{"compound": "CHA-structured SiO2 molecular sieve under 1 bar at 290 K", "method": "PBE-D3(BJ)", "energy above the quartz form [kJ/mol per T]": 14.2}